Simulation summary

## PtCu, (112̄0)-oriented slab, roughly 10 Å in thickness, a {110} face of the cubic parent, outermost copper substituted with nickel
r²SCAN results
density of states within about 0.2 eV of the Fermi energy: 0.653 states/eV per atom
spin polarization near E_F: -43.96 %
maximum local spin moment: 1.094 μ_B

## Mg5In in P-62m
PET-OMAD-S (machine-learned potential) results
cell volume per atom: 22.2 Å^3/atom

## SrAgSeF in P4/nmm, (100) surface, 6.3 Å film
HSE06@PBE results
ionization energy: 4.32 eV

## dreyerite (BiVO₄), (110) face, 7.7 Å thick
r2SCAN+rVV10 results
E_vac − E_CBM: 5.30 eV

## Pb₄SnSe₅ in R3̄m, No. 166
DFT-LDA results
calculated energy gap: 0.00 eV

## 3R-MoSe₂, ultrathin sheet, 2 monolayers
HSE06@PBE results
remark: doubtful
ionization energy: 5.21 eV

## MoAl5 in P-1
GGA-PBE results
density of states within about 0.4 eV of the Fermi energy: 0.252 states/eV per atom

## CoTe₂ in Pnnm, No. 58, Hᵢ (q = 0), supercell size: 24 atoms
GGA-PBE results
density of states within about 0.4 eV of the Fermi energy: 0.722 states/eV per atom

## Ge₄SSe₃ in Pm, No. 6
rev-vdW-DF2 results
bulk modulus K: 29 GPa

## zinc-blende CdO, In_Cd, on 1 of 16 sublattice sites
PET-OMat-S (machine-learned potential) results
substitution energy E_sub: -1.16 eV

## GaN, (101̄0)-oriented slab, with a thickness of about 11 Å
vdW-DF-cx results
E_vac − E_CBM: 4.15 eV

## CdHgTe2 in R3m, neutral Hg-on-Te antisite (next to 3 Cd and 1 Hg), 28-atom cell
mBJ results
calculated widest band gap in the vicinity of the Fermi level: 0.556 eV
calculated HOMO-LUMO gap: 0.338 eV

## columbite TiO₂ (010) surface, 8.2 Å thick
GGA-PBE results
remark: doubtful: it includes the strain energy of another functional's geometry
γ_surf: 0.79 J m-2
measured: TiO2 (rutile, P42/mnm): mean surface energy = 2.2 J/m² (surface enthalpy)

## WHfO₄ in Pmmm, No. 47
GGA-PBE results
density of states within about 0.4 eV of the Fermi energy: 0.493 states/eV per atom

## TaWMo in Cmmm, (010) surface, 20.3 Å film
GGA-PBE results
calculated energy gap: 0.00 eV

## Ga₂AlAs₃ (100) surface in Imm2, No. 44, 4.0 Å thick
DFT-LDA results
remark: doubtful: it includes the strain energy of another functional's geometry
γ_surf: 0.69 J m-2